1. rhombohedral SrPdZnGa [No. 160]: r2SCAN+rVV10 density of electronic states g(E) within roughly 0.2 eV on either side of the Fermi level 0.456 states/eV per atom, mean Fermi velocity ⟨v<sub>F</sub>⟩ 5.349 10⁵ m/s